{"compound": "Al₂Cr₂N₅V", "space_group": "#160", "system": "using the Hf₂VCr₂N₅ cell parameters", "method": "PBEsol+DMFT", "largest paramagnetic-state d-shell local moment at long times [μ_B]": 2.950, "max. instantaneous d moment [μ_B]": 3.144}
{"compound": "AlCoIrMn", "space_group": "#129", "method": "rVV10", "calculated VBM–CBM gap [eV]": 0.0}
{"compound": "AlInS₂", "space_group": "#122", "method": "PBEsol", "average volume per atom [Å³ per atom]": 24}
{"compound": "Al₅As₃PSb", "space_group": "#44", "method": "r2SCAN", "modulus of rigidity (Hill average) [GPa]": 42.92, "Young's modulus E in the Hill approximation [GPa]": 107.8, "Poisson's ratio (Hill)": 0.256, "empirical-model Hv [GPa]": 6.481, "polycrystalline longitudinal sound velocity [km s⁻¹]": 6.020}
{"compound": "face-centered cubic Ar", "system": "6 GPa", "method": "r2SCAN+D3(BJ)", "remark": "doubtful", "hole effective mass m_h* harmonically averaged over directions [mₑ]": 1.435}
{"compound": "Ag₂Mn₂NiO₆", "space_group": "#146", "system": "4 GPa", "method": "HSE06", "a-axis lattice constant [Å]": 4.971, "unit cell dimension c [Å]": 17.24, "theoretical density [g/cm3]": 6.485, "mean nearest-neighbour (NN) spacing [Å]": 2.011, "min. O–1NN distance [Å]": 1.884, "longest O–neighbour distance in the first coordination sphere [Å]": 2.043}
{"compound": "O₈V₂W", "space_group": "#35", "system": "ε_biax = -1% in the (001) plane", "method": "r2SCAN", "a-axis lattice constant [Å]": 3.656, "b lattice parameter [Å]": 19.08, "unit cell dimension c [Å]": 4.032, "theoretical density [g/cm3]": 4.886, "mean nearest-neighbour (NN) spacing [Å]": 1.734, "min. V–1NN distance [Å]": 1.599}
{"compound": "AsGeNiZr", "space_group": "#129", "system": "8 GPa", "method": "PBEsol", "average volume per atom [Å³ per atom]": 15}